1. MFM capacitor at 0 V (ferroelectric: Pca21 Hf₀.₅Zr₀.₅O₂ (111), both electrodes: Rh (111)), 6 cation planes thick, ordered alloy, fcc Rh strained to fit the film, abrupt single-domain model, polarization counted from cubic fluorite, with 1/2 O removed and 1/2 F added for each outermost cation at its top interface: r²SCAN+rVV10 (remark: not checked against measurements; such voltages were far off in lab checks, mostly with the wrong sign) built-in voltage (top electron barrier minus bottom, at zero displacement field) -0.21 V
2. zero-bias MIM junction of FE ZrO₂(001) (Pca2_1) with W(110) on both sides, 8 cation planes thick, bcc W strained to fit the film, abrupt single-domain model, polarization counted from cubic fluorite, with 1 O added for each outermost cation at its top interface: TASK on r²SCAN+rVV10 geometries (remark: not checked against measurements; such voltages were far off in lab checks, mostly with the wrong sign) built-in voltage (top electron barrier minus bottom, at zero displacement field) -0.09 V